r2SCAN+rVV10 predicts that Fd-3m HfW2(110) on Ima2 Ca2Ga2O5(010) has a minimum distance across the interface d_min of 1.99 Å and an interface dipole potential step ΔV of 0.38 eV.

r2SCAN+rVV10 gives CaSnF6(01-12) with a CdCN2(01-12) overlayer an ideal work of separation (W_sep) of 0.48 J m⁻², a minimum distance across the interface d_min of 2.36 Å and an interface dipole potential step ΔV of -0.30 eV.

r2SCAN+rVV10 with HSE06 band edges gives the Ca3WO6(10-1)/Ca3PN(110) heterojunction a VBO (film − the substrate) of -3.97 eV and a CBO (film − the substrate) of -0.97 eV.

DFT (r2SCAN) predicts that a crystalline V/a-ZrO2 stack, with 7 interfacial O atoms per nm² (remark: a learned potential made the glass) has a Φm,vac (separated metal slab) of 3.421 eV and a work of separation W_sep without relaxation of 1.914 J m⁻².